Relaxed structures from a DFT study of Fe on Al's site in Al7BN8 (Cm)

They can include metastable forms and reference structures, such as a clean host or a free molecule. Learned potentials proposed many of the starting structures, and made any amorphous part.

A periodic cell (Al41B6FeN48, atomic moments summing to 4.5 μB), relaxed in r2SCAN with forces of up to 0.15 eV/Å left:
96
Lattice="9.7657 0 0.0055 4.8829 -9.1373 0.0027 -0.0177 0 -10.5579" pbc="T T T"
Al 4.868 -3.042 -10.553
Al 5.002 -6.08 -10.545
N 12.891 -6.09 -10.531
N 8.011 -3.044 -10.531
Al 9.888 -3.048 -10.53
N 3.129 -0.005 -10.536
Al 5.003 -0.001 -10.537
N 5.507 -7.641 -9.698
Al 12.238 -7.579 -9.655
Al 7.38 -7.649 -9.642
N 10.36 -7.587 -9.636
Al 2.485 -4.6 -9.646
N 10.37 -4.596 -9.631
N 5.487 -4.54 -9.635
Al 7.369 -4.535 -9.643
Al 7.37 -1.554 -9.643
Al 2.49 -1.492 -9.643
N 5.491 -1.546 -9.635
N 10.374 -1.499 -9.632
Fe 4.927 -7.621 -7.85
Al 9.835 -7.626 -7.852
Al 4.943 -4.569 -7.86
Al 9.827 -4.557 -7.854
Al 4.955 -1.513 -7.856
Al 9.836 -1.546 -7.855
N 7.917 -7.749 -7.794
N 12.715 -7.467 -7.79
N 3.026 -4.698 -7.799
N 7.913 -4.441 -7.797
N 7.921 -1.639 -7.801
N 3.045 -1.409 -7.8
Al 7.392 -6.098 -6.977
N 10.569 -6.083 -7.007
B 12.195 -6.087 -6.998
N 5.555 -6.045 -6.965
B 7.332 -3.054 -6.991
N 10.423 -3.054 -6.988
Al 2.497 -3.049 -6.979
N 5.706 -3.041 -7.012
N 0.864 -0.06 -6.983
B 2.467 -0.019 -6.989
N 5.532 -0.002 -6.988
Al 7.368 -0.006 -6.973
N 12.741 -6.092 -5.389
N 7.863 -3.047 -5.398
N 2.99 -0.005 -5.387
Al 4.872 -6.088 -5.261
N 3.137 -3.047 -5.254
Al 5.014 -3.044 -5.255
Al 9.763 -3.049 -5.273
Al 4.882 -0.002 -5.27
N 8.024 0 -5.255
N 8.02 -6.093 -5.248
Al 9.894 -6.091 -5.249
Al 0.135 -0.006 -5.246
N 5.498 -7.589 -4.354
Al 7.38 -7.584 -4.362
N 10.381 -7.64 -4.35
Al 12.26 -7.647 -4.362
N 5.497 -4.588 -4.35
Al 7.378 -4.602 -4.364
Al 2.496 -4.537 -4.365
Al 2.496 -1.559 -4.363
N 5.502 -1.498 -4.352
Al 7.382 -1.492 -4.364
N 10.381 -4.544 -4.35
N 10.38 -1.557 -4.346
Al 4.959 -7.627 -2.576
Al 9.841 -7.603 -2.573
Al 4.959 -4.553 -2.576
Al 9.841 -4.58 -2.574
Al 4.96 -1.533 -2.576
Al 9.842 -1.517 -2.573
N 12.807 -7.741 -2.516
N 7.924 -7.489 -2.517
N 7.925 -4.693 -2.519
N 3.042 -4.443 -2.519
N 3.043 -1.652 -2.519
N 7.926 -1.399 -2.518
N 10.596 -9.135 -1.733
N 5.711 -6.087 -1.742
B 7.341 -6.092 -1.718
N 10.43 -6.091 -1.711
Al 12.27 -6.091 -1.699
B 2.46 -3.049 -1.719
N 5.547 -3.043 -1.71
Al 7.388 -3.046 -1.699
N 10.594 -3.047 -1.729
N 0.667 -0.005 -1.726
Al 2.507 -0.002 -1.703
B 7.342 0.001 -1.72
N 7.87 -6.089 -0.118
N 2.988 -3.047 -0.12
N 7.87 0 -0.117
Al 9.766 -6.089 0.003
Al 9.769 -0.011 -0.008

A periodic cell (Al41B6FeN48, charge +2, atomic moments summing to 0.9 μB), relaxed in r2SCAN with forces of up to 0.13 eV/Å left:
96
Lattice="9.7657 0 0.0055 4.8829 -9.1373 0.0027 -0.0177 0 -10.5579" pbc="T T T"
Al 5.003 -6.073 -10.536
Al 9.762 -6.09 -10.547
N 12.902 -6.099 -10.514
N 8.01 -3.066 -10.537
Al 9.886 -3.055 -10.541
N 3.141 -0.003 -10.534
Al 5.018 -0.008 -10.537
Al 12.276 -7.643 -9.751
Al 7.36 -1.584 -9.662
N 5.536 -7.673 -9.623
Al 7.453 -7.648 -9.642
N 10.41 -7.589 -9.615
Al 2.466 -4.607 -9.635
N 10.363 -4.595 -9.617
N 5.468 -4.547 -9.62
Al 7.359 -4.545 -9.648
N 5.489 -1.555 -9.634
Al 2.492 -1.488 -9.647
N 10.371 -1.503 -9.631
N 13.082 -7.928 -8.041
Fe 5.01 -7.705 -7.9
Al 4.922 -4.572 -7.861
Al 9.792 -4.517 -7.861
Al 9.79 -1.564 -7.888
Al 4.972 -1.51 -7.86
N 7.961 -7.735 -7.789
Al 9.892 -7.599 -7.838
N 7.884 -4.478 -7.793
N 7.896 -1.748 -7.799
N 3.053 -1.36 -7.793
N 2.992 -4.665 -7.728
N 5.751 -9.123 -7.048
B 7.429 -9.121 -7.002
N 10.464 -9.122 -6.994
N 5.478 -6.172 -7.035
Al 7.386 -6.116 -6.986
N 10.611 -6.015 -6.968
N 5.682 -3.071 -7.005
B 7.321 -3.079 -6.994
Al 2.484 -2.955 -6.95
N 10.413 -3.021 -6.981
Al 7.408 -0.137 -6.973
B 12.072 -5.661 -6.754
N 7.867 -9.12 -5.413
N 12.707 -6.016 -5.401
N 7.848 -3.049 -5.396
Al 9.774 -9.127 -5.271
N 12.897 -9.126 -5.257
Al 4.845 -6.089 -5.26
N 7.983 -6.085 -5.26
Al 9.743 -3.032 -5.261
Al 4.992 -9.117 -5.229
Al 9.85 -6.071 -5.208
N 3.123 -3.02 -5.237
Al 5 -3.038 -5.244
N 5.48 -7.573 -4.363
Al 7.369 -7.574 -4.356
N 10.363 -7.623 -4.355
Al 12.231 -7.636 -4.369
N 5.479 -4.6 -4.367
Al 7.362 -4.594 -4.357
Al 2.497 -1.529 -4.351
N 5.491 -1.488 -4.358
Al 7.369 -1.494 -4.359
N 10.381 -1.526 -4.367
Al 2.473 -4.469 -4.299
N 10.363 -4.524 -4.335
Al 4.946 -7.623 -2.575
Al 9.84 -7.602 -2.566
Al 4.96 -4.558 -2.57
Al 9.824 -4.578 -2.556
Al 4.954 -1.535 -2.573
Al 9.842 -1.509 -2.579
N 12.8 -7.728 -2.537
N 7.921 -7.486 -2.52
N 7.91 -4.707 -2.517
N 3.044 -4.432 -2.495
N 3.037 -1.645 -2.512
N 7.925 -1.405 -2.534
N 5.551 -9.129 -1.716
Al 7.392 -9.133 -1.699
N 5.711 -6.101 -1.723
B 7.344 -6.099 -1.724
N 10.431 -6.089 -1.701
Al 12.272 -6.087 -1.699
Al 7.385 -3.052 -1.705
B 2.453 -3.04 -1.709
N 5.545 -3.047 -1.711
N 10.592 -3.04 -1.733
N 5.711 -0.001 -1.74
B 7.339 -0.029 -1.745
N 7.872 -0.045 -0.179
N 7.873 -6.1 -0.11
N 2.978 -3.052 -0.096
Al 4.876 -3.045 0
Al 9.755 -0.049 -0.02

A periodic cell (Al41B6FeN48, charge +2, atomic moments summing to 2.8 μB), relaxed in r2SCAN with forces of up to 0.16 eV/Å left:
96
Lattice="9.7657 0 0.0055 4.8829 -9.1373 0.0027 -0.0177 0 -10.5579" pbc="T T T"
Al 4.988 -6.069 -10.543
Al 9.754 -6.089 -10.546
N 12.89 -6.104 -10.517
N 8.007 -3.068 -10.531
Al 9.883 -3.055 -10.533
Al 4.857 -3.046 -10.548
N 3.13 -0.004 -10.526
Al 5.005 -0.011 -10.537
Al 12.253 -7.663 -9.792
N 5.508 -7.668 -9.653
Al 7.36 -1.582 -9.66
Al 7.443 -7.651 -9.629
N 10.398 -7.591 -9.622
Al 2.465 -4.614 -9.63
N 5.462 -4.553 -9.61
N 10.361 -4.597 -9.611
Al 7.354 -4.547 -9.64
N 5.486 -1.552 -9.628
Al 2.488 -1.489 -9.64
N 10.367 -1.498 -9.628
N 13.052 -7.949 -8.108
Fe 4.982 -7.689 -7.904
Al 9.794 -4.516 -7.856
Al 9.803 -1.554 -7.879
Al 4.972 -1.508 -7.854
N 7.967 -7.733 -7.78
Al 9.895 -7.599 -7.84
Al 4.931 -4.58 -7.845
N 7.887 -4.476 -7.786
N 7.904 -1.746 -7.798
N 3.052 -1.358 -7.783
N 3 -4.669 -7.722
N 5.767 -9.124 -7.01
B 7.432 -9.118 -6.979
N 10.468 -9.119 -6.989
N 5.517 -6.165 -6.993
Al 7.402 -6.117 -6.964
N 10.619 -6.016 -6.963
N 5.687 -3.068 -6.999
B 7.328 -3.08 -6.989
N 10.421 -3.02 -6.978
Al 7.409 -0.137 -6.979
Al 2.492 -2.957 -6.944
B 12.08 -5.659 -6.747
N 7.882 -9.118 -5.399
N 12.718 -6.013 -5.396
N 7.855 -3.047 -5.395
Al 9.782 -9.123 -5.263
N 12.907 -9.12 -5.266
Al 9.75 -3.03 -5.258
Al 5.006 -9.113 -5.22
Al 4.862 -6.083 -5.243
N 8 -6.083 -5.241
Al 9.861 -6.07 -5.2
N 3.13 -3.017 -5.232
Al 5.007 -3.035 -5.238
N 5.489 -7.57 -4.35
Al 12.241 -7.634 -4.368
N 5.487 -4.591 -4.353
N 5.498 -1.486 -4.354
Al 7.376 -1.491 -4.364
N 10.388 -1.526 -4.361
Al 7.378 -7.573 -4.345
N 10.375 -7.62 -4.35
Al 7.37 -4.591 -4.35
Al 2.479 -4.465 -4.295
N 10.371 -4.521 -4.33
Al 2.504 -1.527 -4.344
Al 4.947 -7.622 -2.57
Al 9.841 -7.602 -2.563
Al 4.961 -4.553 -2.562
Al 9.824 -4.574 -2.551
Al 4.955 -1.536 -2.571
Al 9.842 -1.513 -2.578
N 12.801 -7.728 -2.536
N 7.923 -7.487 -2.51
N 7.911 -4.707 -2.509
N 3.045 -4.43 -2.49
N 3.038 -1.647 -2.503
N 7.924 -1.409 -2.541
B 7.336 -0.038 -1.752
N 5.55 -9.133 -1.721
Al 7.39 -9.134 -1.693
N 5.708 -6.097 -1.722
B 7.342 -6.1 -1.718
N 10.428 -6.088 -1.7
Al 12.267 -6.083 -1.702
Al 7.384 -3.051 -1.7
B 2.454 -3.039 -1.701
N 5.545 -3.045 -1.702
N 10.592 -3.039 -1.725
N 5.706 -0.003 -1.74
N 7.867 -0.058 -0.202
N 7.864 -6.102 -0.102
N 2.977 -3.054 -0.087
Al 9.747 -0.052 -0.031

A periodic cell (Al41B6FeN48, charge -1, atomic moments summing to 3.7 μB), relaxed in r2SCAN with forces of up to 0.19 eV/Å left:
96
Lattice="9.7657 0 0.0055 4.8829 -9.1373 0.0027 -0.0177 0 -10.5579" pbc="T T T"
Al 4.994 -6.104 -10.539
N 12.889 -6.091 -10.539
N 8.006 -3.051 -10.541
Al 9.877 -3.038 -10.535
N 2.961 -0.003 -10.488
Al 12.23 -7.589 -9.656
Al 2.479 -4.607 -9.652
Al 7.346 -1.555 -9.659
N 5.465 -7.632 -9.624
Al 7.347 -7.642 -9.625
N 10.379 -7.487 -9.594
N 5.484 -4.57 -9.639
N 10.367 -4.572 -9.637
Al 7.361 -4.537 -9.65
N 5.495 -1.654 -9.597
Al 2.465 -1.503 -9.627
N 10.348 -1.508 -9.62
Al 4.936 -7.602 -7.856
Al 9.829 -7.621 -7.86
Al 4.949 -4.582 -7.864
Al 9.832 -4.558 -7.861
Al 4.947 -1.519 -7.863
Al 9.818 -1.539 -7.852
N 7.908 -7.741 -7.782
N 12.791 -7.491 -7.792
N 3.029 -4.694 -7.804
N 7.913 -4.45 -7.802
N 7.907 -1.653 -7.794
N 3.027 -1.403 -7.784
N 5.535 -6.092 -6.991
Al 7.377 -6.095 -6.976
N 10.584 -6.081 -7.003
B 12.21 -6.096 -6.996
N 5.701 -3.059 -7.005
Al 2.493 -3.049 -6.979
B 7.327 -3.048 -6.999
N 10.417 -3.048 -6.988
N 0.812 -0.001 -7.018
B 2.448 -0.004 -6.998
N 5.534 -0.001 -6.998
Al 7.372 -0.003 -6.983
N 12.747 -6.092 -5.394
N 7.864 -3.052 -5.397
N 2.984 -0.003 -5.392
Al 4.88 -6.097 -5.276
N 8.017 -6.09 -5.25
Al 9.893 -6.087 -5.255
N 3.134 -3.052 -5.253
Al 5.011 -3.055 -5.257
Al 9.762 -3.045 -5.273
Al 0.133 -0.002 -5.259
Al 4.883 -0.002 -5.28
N 8.019 -0.003 -5.255
N 5.51 -7.591 -4.363
Al 7.391 -7.587 -4.358
N 10.378 -7.632 -4.369
Al 12.259 -7.647 -4.365
N 5.499 -4.601 -4.355
Al 7.38 -4.603 -4.361
Al 2.497 -4.54 -4.364
N 10.382 -4.54 -4.353
Al 2.507 -1.556 -4.361
N 5.496 -1.509 -4.371
Al 7.377 -1.496 -4.367
N 10.392 -1.55 -4.361
Al 4.971 -7.625 -2.584
Al 9.858 -7.616 -2.571
Al 4.961 -4.561 -2.578
Al 9.843 -4.58 -2.575
Al 4.976 -1.524 -2.573
Al 9.855 -1.516 -2.582
N 12.835 -7.724 -2.539
N 7.933 -7.497 -2.514
N 7.928 -4.698 -2.52
N 3.046 -4.447 -2.524
N 3.05 -1.647 -2.517
N 7.954 -1.422 -2.541
N 5.809 -0.001 -1.869
B 7.357 -0.004 -1.758
N 5.716 -6.094 -1.739
B 7.345 -6.1 -1.708
N 10.434 -6.088 -1.718
Al 12.276 -6.098 -1.705
N 5.55 -3.053 -1.72
B 2.462 -3.045 -1.711
Al 7.392 -3.046 -1.707
N 10.599 -3.045 -1.735
N 0.658 -0.002 -1.732
Al 2.509 -0.003 -1.674
N 7.866 -6.09 -0.121
N 2.982 -3.055 -0.125
N 7.879 -0.004 -0.128
Al 9.766 -6.078 0.003
Al 4.882 -3.064 0.001
Al 0.016 -0.002 0
Fe 4.985 0 -0.032

A periodic cell (Al41B6FeN48, charge +1), relaxed in r2SCAN with forces of up to 0.12 eV/Å left:
96
Lattice="9.7657 0 0.0055 4.8829 -9.1373 0.0027 -0.0177 0 -10.5579" pbc="T T T"
Al 4.874 -9.135 -10.549
N 8.077 -9.134 -10.534
Fe 9.956 -9.135 -10.549
Al 5.013 -6.087 -10.536
N 12.896 -6.091 -10.528
N 8.015 -3.043 -10.53
Al 9.897 -3.046 -10.531
N 5.506 -7.64 -9.638
Al 7.387 -7.628 -9.633
N 10.367 -7.605 -9.646
Al 12.286 -7.58 -9.637
Al 2.484 -4.606 -9.64
N 10.367 -4.609 -9.631
N 5.484 -4.526 -9.635
Al 7.366 -4.527 -9.636
Al 7.401 -1.556 -9.637
Al 2.503 -1.502 -9.637
N 5.481 -1.528 -9.648
N 10.387 -1.491 -9.635
Al 4.961 -7.602 -7.854
Al 4.945 -4.576 -7.854
Al 9.842 -1.531 -7.851
N 7.914 -7.734 -7.796
Al 9.812 -7.633 -7.829
N 12.801 -7.491 -7.799
N 3.03 -4.696 -7.8
Al 9.828 -4.557 -7.85
N 7.913 -4.436 -7.796
N 7.918 -1.645 -7.8
Al 4.932 -1.499 -7.831
N 3.031 -1.398 -7.796
N 5.705 -9.135 -7.011
N 10.424 -9.134 -6.985
Al 12.267 -9.136 -6.973
N 5.538 -6.087 -6.994
Al 7.377 -6.083 -6.977
N 10.586 -6.099 -7.024
B 12.219 -6.093 -6.995
Al 2.492 -3.051 -6.978
N 5.7 -3.033 -7.024
B 7.335 -3.045 -6.998
N 10.419 -3.045 -6.991
B 2.444 -0.006 -6.992
N 12.74 -6.093 -5.396
N 7.856 -3.041 -5.398
N 2.978 0 -5.403
Al 5.011 -9.135 -5.254
Al 9.759 -9.135 -5.265
N 12.902 -9.136 -5.25
Al 4.875 -6.091 -5.279
N 8.021 -6.092 -5.255
Al 9.898 -6.091 -5.256
N 3.138 -3.043 -5.257
Al 5.015 -3.043 -5.255
Al 9.757 -3.044 -5.274
N 5.493 -7.586 -4.353
Al 7.372 -7.58 -4.372
Al 12.266 -7.648 -4.362
N 5.498 -4.593 -4.361
Al 7.379 -4.601 -4.369
Al 2.497 -4.535 -4.371
N 10.381 -4.542 -4.359
Al 2.488 -1.554 -4.374
Al 7.383 -1.486 -4.363
N 10.375 -1.546 -4.35
N 10.382 -7.641 -4.343
N 5.5 -1.49 -4.346
Al 4.969 -7.623 -2.574
Al 9.815 -7.57 -2.585
Al 4.96 -4.559 -2.586
Al 9.842 -4.573 -2.584
Al 4.932 -1.561 -2.587
Al 9.854 -1.508 -2.571
N 12.808 -7.754 -2.507
N 7.918 -7.484 -2.52
N 7.924 -4.69 -2.52
N 3.042 -4.444 -2.521
N 3.036 -1.649 -2.525
N 7.927 -1.381 -2.507
N 5.562 -9.134 -1.699
Al 7.403 -9.136 -1.717
N 10.603 -9.134 -1.717
B 12.268 -9.136 -1.725
N 5.711 -6.084 -1.737
B 7.335 -6.079 -1.721
N 10.433 -6.087 -1.714
Al 12.275 -6.091 -1.697
B 2.45 -3.058 -1.72
N 5.549 -3.044 -1.716
Al 7.391 -3.044 -1.699
N 10.593 -3.047 -1.732
N 7.861 -6.082 -0.12
N 2.979 -3.05 -0.123
N 7.858 -0.001 -0.111
Al 9.746 -6.073 -0.019
Al 4.863 -3.061 -0.021

A periodic cell (Al41B6FeN48, charge +1, atomic moments summing to 1.9 μB), relaxed in r2SCAN with forces of up to 0.17 eV/Å left:
96
Lattice="9.7657 0 0.0055 4.8829 -9.1373 0.0027 -0.0177 0 -10.5579" pbc="T T T"
Al 5.014 -6.1 -10.541
N 12.897 -6.091 -10.535
N 8.017 -3.055 -10.537
Al 9.899 -3.04 -10.538
N 3.213 -0.001 -10.518
Fe 5.132 0 -10.478
Al 9.741 -0.003 -10.543
N 10.349 -7.523 -9.654
N 5.467 -1.616 -9.66
N 5.502 -7.652 -9.642
Al 7.388 -7.629 -9.632
Al 12.268 -7.56 -9.637
Al 2.478 -4.607 -9.643
N 5.483 -4.554 -9.636
N 10.365 -4.586 -9.632
Al 7.361 -4.537 -9.64
Al 7.388 -1.586 -9.64
Al 2.508 -1.513 -9.637
N 10.386 -1.489 -9.638
Al 4.955 -7.607 -7.859
Al 4.942 -4.587 -7.858
Al 9.824 -4.555 -7.854
Al 9.838 -1.533 -7.855
N 7.91 -7.741 -7.795
Al 9.808 -7.618 -7.832
N 12.791 -7.494 -7.806
N 3.025 -4.701 -7.801
N 7.909 -4.441 -7.797
N 7.908 -1.652 -7.808
Al 4.926 -1.522 -7.838
N 3.029 -1.407 -7.801
N 5.533 -6.096 -6.996
Al 7.372 -6.088 -6.977
N 10.584 -6.095 -7.019
B 12.214 -6.088 -6.993
Al 2.488 -3.054 -6.979
B 7.33 -3.056 -6.996
N 5.699 -3.045 -7.023
N 10.415 -3.045 -6.993
N 0.816 0 -7.017
B 2.441 -0.001 -6.991
N 5.534 -0.002 -7.012
Al 7.379 -0.004 -6.984
N 12.738 -6.097 -5.398
N 7.855 -3.047 -5.399
N 2.976 -0.003 -5.405
Al 4.873 -6.098 -5.281
N 8.018 -6.097 -5.256
Al 9.894 -6.094 -5.253
N 3.136 -3.046 -5.259
Al 5.011 -3.047 -5.255
Al 9.756 -3.045 -5.277
Al 0.124 -0.001 -5.26
Al 4.875 -0.002 -5.279
N 8.012 -0.001 -5.26
Al 12.26 -7.651 -4.364
N 5.49 -7.593 -4.354
Al 7.371 -7.584 -4.37
N 5.494 -4.599 -4.367
Al 7.374 -4.607 -4.372
Al 2.492 -4.537 -4.374
N 10.378 -4.543 -4.363
Al 2.486 -1.558 -4.375
Al 7.377 -1.489 -4.368
N 10.372 -1.547 -4.352
N 10.377 -7.648 -4.344
N 5.494 -1.492 -4.347
Al 4.967 -7.63 -2.576
Al 9.818 -7.58 -2.572
Al 4.956 -4.567 -2.594
Al 9.84 -4.574 -2.59
Al 4.934 -1.563 -2.576
Al 9.853 -1.51 -2.572
N 12.806 -7.756 -2.51
N 7.918 -7.492 -2.518
N 7.922 -4.697 -2.525
N 3.039 -4.447 -2.528
N 3.033 -1.654 -2.523
N 7.925 -1.387 -2.512
N 5.706 -6.091 -1.742
B 7.331 -6.086 -1.726
N 10.43 -6.083 -1.718
Al 12.271 -6.092 -1.703
B 2.449 -3.056 -1.727
N 5.548 -3.059 -1.723
Al 7.389 -3.052 -1.704
N 10.591 -3.048 -1.74
N 0.678 -0.001 -1.693
Al 2.528 -0.004 -1.709
N 5.722 -0.003 -1.733
B 7.366 -0.008 -1.737
N 7.856 -6.087 -0.127
N 2.975 -3.059 -0.13
N 7.815 -0.004 -0.102
Al 9.738 -6.039 -0.026
Al 4.856 -3.102 -0.031

A periodic cell (Al41B6FeN48, charge +1, atomic moments summing to 3.7 μB), relaxed in r2SCAN with forces of up to 0.11 eV/Å left:
96
Lattice="9.7657 0 0.0055 4.8829 -9.1373 0.0027 -0.0177 0 -10.5579" pbc="T T T"
Al -0.008 -0.002 -10.55
Al 5.004 -6.098 -10.54
N 12.891 -6.092 -10.536
N 8.006 -3.051 -10.538
Al 9.885 -3.044 -10.537
N 3.123 -0.004 -10.481
Fe 5.001 -0.002 -10.527
Al 12.275 -7.585 -9.659
N 5.467 -1.591 -9.655
Al 7.394 -1.556 -9.661
N 5.489 -7.642 -9.633
Al 7.357 -7.613 -9.613
N 10.351 -7.549 -9.649
Al 2.478 -4.611 -9.642
N 10.364 -4.59 -9.632
N 5.481 -4.55 -9.636
Al 7.361 -4.534 -9.639
Al 2.471 -1.531 -9.615
N 10.369 -1.499 -9.629
Al 4.941 -7.606 -7.854
Al 4.939 -4.587 -7.857
Al 9.823 -4.554 -7.853
N 7.906 -7.738 -7.79
Al 9.808 -7.624 -7.834
N 12.782 -7.494 -7.811
N 3.023 -4.7 -7.802
N 7.907 -4.443 -7.798
N 7.899 -1.652 -7.814
Al 4.925 -1.516 -7.836
Al 9.824 -1.536 -7.849
N 3.025 -1.407 -7.795
N 5.532 -6.095 -6.995
Al 7.372 -6.087 -6.971
N 10.58 -6.094 -7.022
B 12.211 -6.091 -6.999
Al 2.488 -3.056 -6.973
B 7.328 -3.054 -7.001
N 5.697 -3.046 -7.026
N 10.415 -3.046 -6.991
N 0.815 -0.001 -7.019
B 2.44 -0.002 -6.988
N 5.531 -0.001 -7.006
Al 7.373 -0.004 -6.987
N 12.739 -6.096 -5.401
N 7.856 -3.048 -5.402
N 2.979 -0.003 -5.401
Al 4.875 -6.096 -5.279
N 8.021 -6.096 -5.251
Al 9.896 -6.092 -5.255
N 3.139 -3.047 -5.254
Al 5.014 -3.05 -5.258
Al 9.758 -3.045 -5.274
Al 0.131 -0.002 -5.259
Al 4.878 -0.002 -5.279
N 8.02 -0.002 -5.266
Al 12.267 -7.652 -4.37
N 5.499 -7.592 -4.355
Al 7.379 -7.585 -4.367
N 10.383 -7.645 -4.353
N 5.498 -4.598 -4.365
Al 7.379 -4.605 -4.368
Al 2.497 -4.539 -4.371
N 10.382 -4.543 -4.361
Al 2.495 -1.558 -4.37
N 5.5 -1.496 -4.356
Al 7.384 -1.49 -4.373
N 10.381 -1.549 -4.352
Al 4.972 -7.626 -2.578
Al 9.843 -7.583 -2.581
Al 4.962 -4.566 -2.592
Al 9.845 -4.576 -2.588
Al 4.959 -1.558 -2.584
Al 9.854 -1.514 -2.575
N 12.819 -7.751 -2.519
N 7.933 -7.497 -2.509
N 7.927 -4.699 -2.52
N 3.045 -4.445 -2.524
N 3.048 -1.648 -2.513
N 7.937 -1.393 -2.522
N 5.76 -0.003 -1.751
N 5.713 -6.092 -1.738
B 7.337 -6.087 -1.72
N 10.435 -6.084 -1.717
Al 12.277 -6.093 -1.706
B 2.453 -3.058 -1.723
N 5.551 -3.057 -1.72
Al 7.393 -3.051 -1.707
N 10.595 -3.047 -1.735
N 0.68 -0.002 -1.703
Al 2.515 -0.004 -1.716
B 7.385 -0.005 -1.742
N 7.861 -6.091 -0.118
N 2.976 -3.054 -0.122
N 7.876 -0.003 -0.122
Al 9.747 -6.049 -0.021
Al 4.861 -3.092 -0.025

A periodic cell (Al41B6FeN48, charge +3, atomic moments summing to 1.8 μB), relaxed in r2SCAN with forces of up to 0.11 eV/Å left:
96
Lattice="9.7657 0 0.0055 4.8829 -9.1373 0.0027 -0.0177 0 -10.5579" pbc="T T T"
Al 5.004 -6.074 -10.535
N 12.889 -6.101 -10.534
Al 9.888 -3.067 -10.532
N 8.006 -3.042 -10.534
Al 0.072 -0.002 -10.538
N 3.129 -0.002 -10.491
Fe 4.915 -0.002 -10.53
N 10.347 -7.672 -9.685
Al 12.332 -7.605 -9.666
N 5.466 -1.47 -9.688
Al 7.45 -1.537 -9.667
N 5.495 -7.628 -9.63
Al 7.347 -7.577 -9.59
Al 2.481 -4.624 -9.633
N 10.364 -4.628 -9.63
N 5.482 -4.512 -9.634
Al 7.364 -4.519 -9.628
Al 2.465 -1.565 -9.593
N 10.377 -1.512 -9.627
Al 4.935 -4.58 -7.853
N 7.913 -7.736 -7.794
Al 4.947 -7.604 -7.842
Al 9.803 -7.641 -7.796
N 12.784 -7.507 -7.822
N 3.023 -4.712 -7.8
Al 9.818 -4.561 -7.848
N 7.906 -4.43 -7.795
N 7.902 -1.635 -7.826
Al 4.922 -1.5 -7.799
Al 9.83 -1.536 -7.839
N 3.033 -1.409 -7.797
N 5.534 -6.088 -6.999
Al 7.373 -6.072 -6.97
N 10.585 -6.109 -7.036
B 12.213 -6.095 -7.004
Al 2.489 -3.071 -6.973
B 7.329 -3.053 -7.004
N 10.416 -3.052 -6.996
N 5.702 -3.032 -7.039
N 0.82 0 -7.02
B 2.436 -0.002 -6.989
N 5.536 -0.001 -6.978
Al 7.377 -0.003 -6.977
N 12.731 -6.108 -5.399
N 7.848 -3.037 -5.4
N 2.976 -0.003 -5.405
Al 4.866 -6.088 -5.286
N 8.031 -6.091 -5.257
Al 9.906 -6.095 -5.258
N 3.148 -3.052 -5.26
Al 9.748 -3.054 -5.282
Al 5.023 -3.047 -5.26
Al 0.124 -0.002 -5.263
Al 4.872 -0.003 -5.255
N 8.017 -0.003 -5.26
Al 12.273 -7.664 -4.362
N 5.487 -7.586 -4.369
Al 7.357 -7.575 -4.405
N 5.497 -4.596 -4.367
Al 7.378 -4.601 -4.373
Al 2.496 -4.543 -4.377
N 10.381 -4.546 -4.364
Al 2.473 -1.568 -4.408
N 10.37 -1.554 -4.367
Al 7.39 -1.48 -4.365
N 10.385 -7.651 -4.321
N 5.502 -1.49 -4.323
Al 5.048 -7.606 -2.586
Al 9.735 -7.511 -2.612
Al 4.96 -4.565 -2.598
Al 9.843 -4.576 -2.594
Al 4.851 -1.631 -2.614
Al 9.931 -1.535 -2.583
N 12.862 -7.798 -2.486
N 7.864 -7.456 -2.531
N 7.925 -4.684 -2.519
N 3.044 -4.462 -2.522
N 2.979 -1.689 -2.536
N 7.98 -1.348 -2.489
Al 2.544 -0.004 -1.758
N 5.709 -6.069 -1.726
B 7.317 -6.062 -1.726
N 10.438 -6.101 -1.721
Al 12.281 -6.106 -1.7
B 2.435 -3.082 -1.731
N 10.592 -3.072 -1.723
N 5.556 -3.041 -1.723
Al 7.399 -3.038 -1.702
N 0.71 -0.002 -1.703
B 7.857 -0.003 -1.731
N 5.245 -0.003 -1.624
N 7.947 -0.003 -0.175
N 7.86 -6.09 -0.113
N 2.978 -3.054 -0.117
Al 9.735 -6.055 -0.041
Al 4.852 -3.085 -0.043
